First-principles data

Cs2VF5 (space group P4/mmm) by r2SCANh -> total magnetic moment per atom 0.00 Bohr magnetons per atom
Ca2Zr3O8 (space group C2/m) by DFT (r2SCAN) -> mass density 4.30 g cm⁻³, energy above the convex hull of competing phases 59 meV per atom, cohesive energy of the solid 6.95 eV atom⁻¹
Ba2NiH5 (space group P4/nmm) by DFT (r2SCAN) -> rigidity modulus 22 GPa, Young's modulus E 55 GPa
γ-triphosphorus pentanitride by DFT (r2SCAN) -> calculated band gap 3.22 eV; vs observed: P3N5 (amorphous): optical gap 5.1 eV (film, approximate value)
Ti4CoBi2 (space group I4/mcm) by DFT (r2SCAN) -> K0 86 GPa
Co2MnGe (space group Pmn2_1) by DFT (r2SCAN) -> mass density 8.26 g cm⁻³, energy above the convex hull of competing phases 161 meV per atom, cohesive energy of the solid 4.25 eV atom⁻¹, density of states at the Fermi energy 0.55 per eV per atom
YTi2N (space group Cmmm) by DFT (r2SCAN) -> total magnetic moment per atom 0.00 Bohr magnetons per atom
SbAsS3 (space group Pnma), (103) surface plane by r2SCAN+rVV10 -> surface formation energy 0.24 J/m^2